cubic intermetallic CaYCo₄ (110) surface (F4̄3m, #216) / r2SCAN / specific surface energy 1.2 J m-2
Mg5Te4S (I-4), (110) surface / r²SCAN+rVV10 / specific surface energy 0.6 J m-2
B6P (R-3m), (10-11) surface / r2SCAN / specific surface energy 2.6 J m-2
G-phase Nb₆Ni₁₆Si₇ (111) surface, no spin / r2SCAN / specific surface energy 2.6 J m-2
MgBeSn2P4 (I-4), (101) surface / r2SCAN (remark: may be polar) / specific surface energy 1.0 J m-2
tetragonal niobium phosphide Nb₃P (100) surface (P4₂/n, #86) / r2SCAN / specific surface energy 2.5 J m-2
orthorhombic intermetallic ScCo₂Sn₂ (113) surface (Pmmn, #59) / r2SCAN / specific surface energy 1.3 J m-2
B2 FeCo (211) surface / r2SCAN / specific surface energy 2.9 J m-2
orthorhombic strontium silver germanide SrAg₄Ge₂ (150) surface (Cmmm, #65) / r2SCAN / specific surface energy 0.8 J m-2
trigonal SrCl₂·6H₂O (101̄0) surface (P321, #150) / r²SCAN+rVV10 / specific surface energy 0.3 J m-2
monoclinic Bi₂SbSe₄ (201) surface (C2/m, #12) / r²SCAN+rVV10 (remark: perhaps lowered by a distortion) / specific surface energy 0.2 J m-2
monoclinic Lu₆Te₂S (100) surface (P2₁/c, #14) / r2SCAN / specific surface energy 0.9 J m-2
orthorhombic gadolinium nickel silicide GdNiSi₃ (001) surface (Cmmm, #65) / r²SCAN+rVV10 / specific surface energy 1.9 J m-2
Ag3SnTe3 (P21/c), (100) surface / r²SCAN+rVV10 / specific surface energy 0.2 J m-2
Lu2WO6 (P212121), (010) surface / r2SCAN / specific surface energy 1.1 J m-2
orthorhombic yttrium germanide Y₂Ge (201) surface (Pnma, #62) / r²SCAN+rVV10 / specific surface energy 1.2 J m-2